r²SCAN run on Nb8SnAu3C4 in Imm2 finished: average distance from Sn to its 12 nearest neighbors = 3.081 Å